Formula  Case  Theory  Remark  Result
gaseous IrO2Br2  name: dibromodioxoiridium  ωB97M-V//ωB97X-D3(BJ)  not checked against measurements  vertical first electron affinity 3.15 eV; vertical detachment energy of the anion 5.32 eV
gaseous MoCp(CO)2  name: dicarbonyl(cyclopentadienyl)molybdenum  PBE0-D3(BJ)//ωB97X-D3(BJ)  not checked against measurements  vertical first electron affinity 1.34 eV; adiabatic electron affinity 1.58 eV; vertical detachment energy of the anion 1.87 eV
gaseous SnH2I  name: dihydridoiodotin  CCSD(T)//ωB97X-D3(BJ)  not checked against measurements; probably a little low, as the bonds to iodine come out too short  vertical first electron affinity 1.96 eV; vertical detachment energy of the anion 3.09 eV
gaseous YI2(OH)  name: hydroxodiiodoyttrium  CCSD(T)//ωB97X-D3(BJ)  not checked against measurements; probably a little low, as the bonds to iodine come out too short  vertical first electron affinity 1.12 eV; vertical detachment energy of the anion 1.42 eV
gaseous SiFClI2  name: chlorofluorodiiodosilane  B2GP-PLYP-D3(BJ)//ωB97X-D3(BJ)  not checked against measurements  vertical first electron affinity 0.05 eV; adiabatic electron affinity 1.39 eV; vertical detachment energy of the anion 2.66 eV
gaseous SiClI  name: chloroiodosilylene  B2GP-PLYP-D3(BJ)//ωB97X-D3(BJ)  not checked against measurements  vertical first electron affinity 1.19 eV; adiabatic electron affinity 1.49 eV; vertical detachment energy of the anion 1.62 eV
gaseous MoCp  name: (cyclopentadienyl)molybdenum  r²SCAN-D4//ωB97X-D3(BJ)  not checked against measurements  vertical first electron affinity 0.91 eV; adiabatic electron affinity 1.06 eV; vertical detachment energy of the anion 1.21 eV
gaseous WF  name: tungsten monofluoride  PBE0-D3(BJ)//ωB97X-D3(BJ)  not checked against measurements  vertical first electron affinity 1.05 eV; adiabatic electron affinity 1.04 eV; vertical detachment energy of the anion 1.09 eV